Crystal  System  Method  Remark  Quadrupole coupling C_Q of ¹⁷O [MHz]
a-InGaZnO4 (low density, 5.24 g/cc)  O atom (bonded to 1 In and 2 Ga; 3.64 Å from the defect) at interstitial H (charge -1; as a hydroxyl; nearest metals In at 2.4 Å, In at 2.5 Å, Zn at 2.6 Å, Zn at 2.8 Å and Ga at 3.1 Å)  LAK on r²SCAN geometries  such values missed their lab check; a learned potential made the glass; metals trap two of the electrons, and in HSE06 such forms are almost never as stable as charge +1; includes a lasting rearrangement of the glass  5.12